Computed values

r2SCAN molecular dynamics gives one impact of a neutral 5 eV Cl atom on monolayer MoS2 (incident along the normal, aimed at a point 0.1 Å from the highest Mo atom, on a line that passes 1.77 Å from S at the top and 1.80 Å from S at the top, slab at 0 K) (remark: not checked against measurements; one trajectory, not a mean) a Cl kinetic energy after reflection of 1.41 eV, an energy ratio E1/E0 of the scattered Cl projectile of 28.2 %, a final polar angle of the scattered Cl atom relative to the surface normal of 33 degrees and a scattering angle of reflected Cl relative to the incident direction of 147 degrees.